the aqueous cleavage of the Si-O bond of Si(NH2)3-OSiH3 (a cluster model of silicon oxynitride) by water, 3 further explicit waters, in pure water, a second alternative to the lowest path found, associative path | PBE0-D3(BJ)/SMD//B3LYP-D4 (remark: this method missed its lab check) | Gibbs free energy barrier at 25 °C (largest rise from the reactants or any preceding minimum): 82.2 kJ mol⁻¹
gaseous MnI(CO), name: carbonyliodomanganese | CCSD(T)//ωB97X-D3(BJ) (remark: not checked against measurements; spin-contaminated; not a one-electron transition, so may not be a spectrum's first strong band; probably a little low, as the bonds to iodine come out too short) | E(neutral) − E(anion) with both at the neutral equilibrium geometry: 1.16 eV
gaseous SnFI, name: fluoroiodotin | ωB97M-V//ωB97X-D3(BJ) | contribution of tin 5p atomic orbitals to the molecular orbital holding the excess electron in the relaxed anion: 88 % | contribution of iodine 5p atomic orbitals to the molecular orbital holding the excess electron in the relaxed anion: 6 % | RMS radius of the excess-electron orbital in the relaxed anion: 2.1 angstrom
Ni2TiSn in Fm-3m, r2SCAN structure | HSE06 + Boltzmann transport with a constant mean free path (remark: not checked against measurements; the lattice has imaginary phonons at 295 K in one or more functionals) | orbital magnetoresistance with the field perpendicular to the current (three-axis average, field × mean free path = 100 T nm): 0.62 % | orbital magnetoresistance with the field perpendicular to the current (three-axis average, field × mean free path = 1000 T nm): 40 % | longitudinal orbital magnetoresistance Δρ/ρ at Bℓ = 100 T nm, averaged over three axes: 0.15 % | longitudinal orbital magnetoresistance Δρ/ρ at Bℓ = 1000 T nm, averaged over three axes: 2.2 %
step in which surface-bound Al(N(CH<sub>3</sub>)<sub>2</sub>)3 and IrCl(CO)<sub>3</sub> react to leave Al(N(CH<sub>3</sub>)<sub>2</sub>)3Cl and Ir(CO)<sub>3</sub> bound to the (110) face of IrAl terminated by aluminum and iridium | harmonic transition-state theory on optB88-vdW//rev-vdW-DF2 (remark: the same calculation in rev-vdW-DF2 missed its lab check on barriers; a much lower path may exist) | log10 of the forward rate coefficient in s⁻¹ per surface site at 200 °C, for unit coverages of the reactants: -2.8 | log10 of the forward rate coefficient in s⁻¹ per surface site at 300 °C, for unit coverages of the reactants: -0.3 | log10 of the forward rate coefficient in s⁻¹ per surface site at 400 °C, for unit coverages of the reactants: 1.4 | log10(k<sub>rev</sub>/s⁻¹) at 300 °C, per site at unit coverages: -3.3
interstitial O solute at the asymmetric 53° boundary with planes (12 -10 -2 3) and (-4 -6 10 13) in hcp Ru, site ranked 1 of 161 from the most stable by a learned potential, 0.77 solute atoms per nm² | r²SCAN + Landauer transport (remark: this method missed its lab check on pure metals' clean boundaries) | increase in resistance-area product over the clean boundary: 0.038 fΩ m² | areal resistance: 0.825 fΩ m² | average reflection probability of electrons arriving from the (12 -10 -2 3) grain: 53.1 % | average reflection probability of electrons arriving from the (-4 -6 10 13) grain: 60.2 % | conductance per area from the Landauer formula: 0.6870 ×10¹⁵ S/m²
neutral Mg atom interacting with a neutral La atom in vacuum, lowest electronic state found, head-on collision, by centre-of-mass energy | scalar-relativistic LDA (remark: not checked against measurements) | r<sub>min</sub>(E = 1 eV): 2.276 angstrom | r<sub>min</sub>(E = 3 eV): 2.057 angstrom | r<sub>min</sub>(E = 10 eV): 1.718 angstrom | r<sub>min</sub>(E = 30 eV): 1.411 angstrom | r<sub>min</sub>(E = 100 eV): 1.047 angstrom | r<sub>min</sub>(E = 300 eV): 0.775 angstrom
Ca-Ti co-doped wurtzite GaN with 8.33% Ca and 8.33% Ti on the cation sites, (0001) film at +2% biaxial strain, one quasi-random Ga40Ca4Ti4N48 cell | r²SCAN+rVV10 (remark: not checked against measurements) | low-frequency dielectric constant for E ⊥ c, clamped cell: 11.36 | static dielectric constant along c at fixed strain: 13.31
an O vacancy near the interface of amorphous HfO2 on amorphous InGaZn4O7, 1.0 Å into the amorphous HfO2 from interface 1, total charge 0, reaction: the O vacancy + H2 → 2 H on its cations | RPBE + transition-state theory with a kT/h prefactor (remark: one path at one site in one model; not checked against measurements) | log10(k<sub>rev</sub>/s⁻¹) with zero-point energy correction at 125 °C: -3.7 | log10(k<sub>rev</sub>/s⁻¹) with zero-point energy correction at 400 °C: 3.3
S-for-Mo substitution at the (211) twin boundary in C11b MoSi<sub>2</sub>, one solute atom per 0.85 nm² | r²SCAN (remark: not checked against measurements) | Δ(2γ_int) per solute atom in the Rice-Wang model, solute at its most stable site on either fracture surface (negative = embrittling): -3.27 eV | W<sub>sep</sub>(segregated) − W<sub>sep</sub>(clean), solute at the lowest-energy site on either fracture surface: -0.61 J m⁻² | FS segregation energy of the solute from a substitutional site in bulk MoSi<sub>2</sub>, minimum-energy site on either fracture surface (negative = bound): -5.67 eV
AsH<sub>2</sub>⁻ formation by gas-phase elimination of atomic O from As(O)H<sub>2</sub>⁻ | ωB97M-V//ωB97X-D3(BJ) (remark: not checked against measurements) | E<sub>diss</sub> at 0 K: 4.29 eV
TiI4 + SiHCl3 → Ti(SiCl3)I3 + HI (silylation, gas phase) | transition-state theory with Eckart tunneling on r²SCAN-D4//ωB97X-D3(BJ) (remark: not checked against measurements) | log10 of the high-pressure-limit rate constant (cm³ molecule⁻¹ s⁻¹) at 100 °C: -41.8 | log10 of the high-pressure-limit rate constant (cm³ molecule⁻¹ s⁻¹) at 200 °C: -35.9 | log10 of the high-pressure-limit rate constant (cm³ molecule⁻¹ s⁻¹) at 300 °C: -32.1 | log10 of the high-pressure-limit rate constant (cm³ molecule⁻¹ s⁻¹) at 400 °C: -29.4
COOH* → CO* + OH* on Pt(111) | harmonic transition-state theory on optB88-vdW//rev-vdW-DF2 (remark: the same calculation in rev-vdW-DF2 missed its lab check on barriers) | log10(k<sub>1</sub>/s⁻¹), forward step, T = 200 °C: 8.0 | log10(k<sub>1</sub>/s⁻¹), forward step, T = 300 °C: 8.9 | log10(k<sub>1</sub>/s⁻¹), forward step, T = 400 °C: 9.6 | log10(k<sub>rev</sub>/s⁻¹) at 300 °C, per site at unit coverages: 9.4
GaAl<sub>7</sub>N<sub>8</sub> (gallium aluminum nitride) in #8, Ti interstitial, an ordered alloy | r²SCAN with HSE06 band edges (remark: a lower state may be missing) | upper limit of the stable charge-state range: 4 e | lowest charge state that is stable: -2 e
TiSi<sub>2</sub>(001) (Strukturbericht C54, clean surface), F atom (bonded to Ti of the surface; one of 2 alike) of reacted MoF6 (split into F4Mo (on Si and Ti) and 2 × F (on Ti)), coverage 0.64 per nm² | PBEsol ΔSCF on r²SCAN+rVV10 geometries (remark: its lab check passed, but had no case like this; the thin slab distorts; the surface is metastable, as it has a lower form; other products may be lower) | Fermi-referenced F 1s XPS binding energy calibrated to a single measured peak: 683.68 eV
gaseous In(allyl)Me⁺, cation of: (allyl)(methyl)indium | ωB97M-V//ωB97X-D3(BJ) | spin multiplicity of the ground state: 1